Computed values

At the HSE06 hybrid DFT level, Cu2HgSnS2TeSe [Cm, no. 8] shows an enthalpy of mixing ΔH_mix from the Fmm2 end members Cu2HgSnS2Se2 and Cu2HgSnS2Te2 of 1.467 meV per atom.